| Crystal | Symmetry | Functional | Remark | Mixing energy relative to Mg3Si2 and Mg3Ge2 in the P4/mbm structure [meV atom⁻¹] |
|---|---|---|---|---|
| Mg3SiGe | Pmc21 | DFT (LDA) | doubtful: it includes the strain energy of another functional's geometry | 3.868 |